crystal; space group; case; method; remark; result; experiment
HfRh5; Cmmm; -; LDA; -; average DOS within approximately ±0.2 eV of the Fermi level 1.158 states/eV per atom; -
Ag7In; Pmmm; -; r2SCAN; -; bulk modulus 96 GPa; -
Ba7GaBi2O2; I4/mmm; -; PBEsol; -; calculated band gap Eg 0.00 eV; -
Mg2LaBiO6; R3; -; r2SCAN; -; "volumetric mass density 6.508 g cm⁻³; mean NN distance 2.082 Å; lattice parameter along the a axis 5.494 Å; length of lattice vector c 14.42 Å; ⟨dNN⟩ (La site, 6-fold coordination) 2.476 Å"; -
NbTa3Co7Cu; P3m1; sheared by +3% between the [1-100] and [0001] axes; PBEsol; -; net spin moment 0.18 μB/atom; -
Ba2CuO2F2; I4/mmm; under an applied pressure of 2 GPa; SevenNet-l3i5 (machine-learned potential); -; mean atomic volume 16.1 A^3/atom; -
MnTcF6; Fm-3m; spin-unpolarized; TASK; -; calculated band gap Eg 0.00 eV; -
orthorhombic lead monoxide; -; -; HSE06+BSE; -; median of the optical transition energies 4.593 eV; -
Ge7C; P-43m; -; PBEsol; -; formation energy 0.30 eV atom⁻¹; -
C16H22O8; P-1; -; HSE06+D3(BJ); doubtful: the cell isn't fully relaxed; calculated band gap Eg 3.99 eV; -
AgCuIn; P-6m2; -; r2SCAN; -; average DOS within approximately ±0.4 eV of the Fermi level 0.227 states/eV per atom; -
Ba2CaRuSe6; I4/m; -; LDA; -; net spin moment 0.04 μB/atom; -
HfNbAg; I4mm; keeping the HfZrAg lattice; PBEsol; -; calculated band gap Eg 0.00 eV; -
C42H24N16S2; P-1; -; r2SCAN+D3(BJ); -; bulk modulus 14 GPa; -
Hg3GeO4; P1; (100) plane strained biaxially by +1.5%; rev-vdW-DF2; -; mean atomic volume 18.2 A^3/atom; -
Co2Si; P63/mmc; -; LAK; -; average DOS within approximately ±0.2 eV of the Fermi level 0.684 states/eV per atom; -
D03 trimanganese silicide; -; -; PBEsol; doubtful; "C12 178.4 GPa; C44 145.2 GPa; highest spin moment of any atom 2.240 μB; Poisson's ratio (Hill) 0.292"; ordered moment = 0.19 μB (D0_3, for Mn, 4.2 K, B/D sites)
L12 ZrPt3; Pm-3m; -; OFR2; -; formation energy -1.06 eV atom⁻¹; ZrPt3 (P63/mmc): formation enthalpy = -552 kJ/mol (298 K)
Hg3SnPb2As3Sb3; Cm; -; PBEsol; -; bulk modulus 43 GPa; -
Hf2Ti2Cr3N7; R3m; -; PBEsol+DMFT; -; calculated band gap Eg 0.00 eV; -
Hf4ZrCo5; P4/mmm; -; r2SCAN; -; calculated band gap Eg 0.00 eV; -
Rb2KNbO4; I-42m; -; SevenNet-0+D3(BJ) (machine-learned potential); -; "C44 6.07 GPa; Poisson's ratio (Hill) 0.398; polycrystalline longitudinal sound velocity 3.486 km s⁻¹; transverse wave speed cT in a polycrystalline solid 1.436 km s⁻¹; Debye temperature ΘD from the average sound velocity 169.6 K"; -
Sr2ZrTiO6; Fm-3m; -; HSE06; doubtful; mh* (harmonic average over directions) 1.175 mₑ; -
AgIn5; I4/mcm; under an applied pressure of 2 GPa; r2SCAN; -; volume change -3.713 %; -